DFT results

crystal; case; method; remark; result
reaction Ru(tmm)(CO)3* → Ru(CH2C(CH)CH2)(CO)3* + H* on Ru(10-15); tmm: trimethylenemethane; r2SCAN+rVV10//rev-vdW-DF2; "the same calculation in rev-vdW-DF2 missed its lab check; it probably has a faster way to split"; "activation barrier from the adsorbed reactant 0.73 eV; energy of the transition state relative to the gas-phase reactant -4.70 eV"
dissociation of adsorbed MoOF2 into adsorbed MoOF and F on Mo(110); -; RPBE//rev-vdW-DF2; -; activation barrier from the adsorbed reactant 0.53 eV